Calculated properties

At the LDA level, a two-dimensional structure of ClCrP (P3m1) (4 ML) shows a net magnetization of 0.67 μB/atom. At the PBE level, RuVO3 (R3c) shows a net magnetization of 0.20 μB/atom. According to PBE+U, SrCaCrReO6 (F-43m) (remark: doubtful) has a net magnetization of 0.10 μB/atom. At the optB88-vdW level, the (110) surface of RuRhCo2 (P4/mmm) (7.4 Å film) shows a net magnetization of 0.72 μB/atom. At the LDA level, a (100) slab of O2V (≈11 Å thick, O → S substitution at the outermost O sites) (remark: doubtful: the cells may be in different spin or electronic states, so their differences needn't come from the stated change) shows a net magnetization of 0.21 μB/atom. At the vdW-DF2 level, the (001) surface of Cr (Im-3m) (9.8 Å film) (remark: doubtful) shows a net magnetization of 0.53 μB/atom. At the PBEsol level, CoF4Mg (Cmmm) shows a net magnetization of 0.50 μB/atom. At the PW91 level, the (001) facet of beta-MnO2 (P42/mnm) (5.7 Å thick layer) (remark: not the ground state) shows a net magnetization of 1.00 μB/atom. According to PBEsol, AlB2-type B2Cr has a net magnetization of 0.20 μB/atom. According to PBEsol, a (110) slab of Cu (≈8 Å thick, Cu → Ni substitution at the outermost Cu sites) has a net magnetization of 0.11 μB/atom. According to PBE, FeGe2O6Ta (Fm-3m) has a net magnetization of 0.10 μB/atom. At the r2SCAN level, Fe2Pd3Pt3 (Fmm2) shows a net magnetization of 1.05 μB/atom.